Within r2SCAN, an O atom (neighbours Ga at 1.88 Å (which has 3 O), Ga at 1.89 Å (4 O), In at 2.20 Å (5 O); 2.45 Å from the defect) at an O vacancy (charge +1; the missing O was bonded to 2 In and 2 Ga; nearest metals Ga at 1.9 Å, In at 2.1 Å, Ga at 2.5 Å, In at 2.6 Å and Ga at 3.4 Å) in InGaZnO4 (amorphous, low density, 5.53 g/cm³) (remark: a learned potential made the glass; this form is never the stable one in HSE06) is found to have a site-projected s spin magnetisation (PAW sphere) of 0.005 electrons and an on-site p spin magnetisation within the PAW radius of 0.046 electrons. The adsorbed product of the step O-ZrCl3* + H2O → O-ZrCl2(OH)* + HCl (earlier: ZrCl4 binds at O-H and loses Cl as HCl) on (101) face of alpha-cristobalite SiO2 carrying 4.9 hydroxyls per square nanometre as single silanols (θ = 0.61 nm⁻²) was studied in r2SCAN on r2SCAN+rVV10 geometries (remark: the product may have lower forms), where its adsorbate-induced vacuum level shift relative to the adsorbate-free surface equals 0.52 eV.